Simulation summary

free-standing (110) slab of cubic (Fm-3m) HfO₂ with 8 cation layers, H₂O adsorbed on both faces, 2 per 36 Å² on each by PBEsol on r2SCAN+rVV10 geometries (remark: not checked against measurements; the film left that phase as it relaxed, and what it became depends on the search; sensitive to the arrangement of H) → absolute difference in E_vac between the top and bottom surfaces 0.01 eV
clean Co(0001), reaction butanal → C4H7O* + H* (by C-H scission), cell footprint 0.84 nm² by r2SCAN+rVV10 (remark: this method missed its lab check on barriers) → activation energy from the adsorbed state 0.23 eV, apparent activation energy relative to the separated reactants -1.11 eV
the gas-phase reaction Ag(dmap) + H2O → Ag(OH) + Hdmap, dmap: 1-dimethylamino-2-propoxo by PBE0-D3(BJ) → size of the imaginary frequency along the reaction coordinate at the transition state 349 cm⁻¹, transition-state O-H bond length (bond being broken) 1.130 Å, transition-state Ag-O bond length (bond being broken) 2.396 Å, RTS(O-H) for bond formation 1.309 Å, RTS(Ag-O) for bond formation 2.268 Å
rutile TiO2 with 1 Gd for Ti and 1 Ta for Ti in 8 formula units, lowest arrangement found, stress-free, space group Cm, the ideal rutile cell's axes a ≤ b by GGA-PBEsol (remark: not checked against measurements; its symmetry isn't settled; undoped rutile TiO2 comes out much too soft; includes local shifts around the defects) → site-averaged Ti polar displacement δa 0.046 Å, mean polar displacement Δ_Ti along b 0.046 Å, mean polar displacement Δ_Ti along c 0.020 Å
Pd3In (space group Pm-3m) by r2SCAN+SOC (remark: not checked against measurements) → areal ballistic conductance for transport normal to the (001) plane 0.723 ×10¹⁵ S/m², areal ballistic conductance for transport normal to the (110) plane 0.742 ×10¹⁵ S/m², areal ballistic conductance for transport normal to the (111) plane 0.744 ×10¹⁵ S/m², average Sharvin conductance per unit area over all plane orientations 0.734 ×10¹⁵ S/m²
free-standing wurtzite (P6_3mc) AlN(0001) slab with 6 cation layers, (2×2) surface cell of 33 Å², F⁻ added to the positive face and H⁺ to the negative face, 2 of each by r2SCAN+rVV10 (remark: not checked against measurements; sensitive to the arrangement of H) → vacuum level on the side the polarization points toward minus that on the opposite side 0.48 eV
gaseous Rh(thd), name: (2,2,6,6-tetramethyl-3,5-heptanedionato)rhodium by ωB97X-D3(BJ) (remark: a ground state's spin is unsure) → Hirshfeld atomic charge of Rh 0.25 e, Hirshfeld charge on the 2,2,6,6-tetramethyl-3,5-heptanedionato ligand -0.25 e
a 4-atom Ag cluster on monolayer WS2, unreacted with the surface by GGA-PBEsol (remark: the same calculation in r2SCAN+rVV10 missed its lab check) → energy of the heaped or upright form less the flat-lying form -0.18 eV